With HISS, we obtain for oxygen vacancy with 2 incorporated hydrogen atoms near the interface of amorphous HfO2 on amorphous InGa3Zn2O8 (1.0 Å into the amorphous HfO2 from interface 1) (remark: one site in one model; one charge is only metastable; the passivant doesn't stay bonded at the defect; includes a wider rearrangement of the stack; the same calculation in HSE06 missed its lab check) a transition level above valence band of amorphous InGa3Zn2O8 (+4/+3) of 6.25 eV.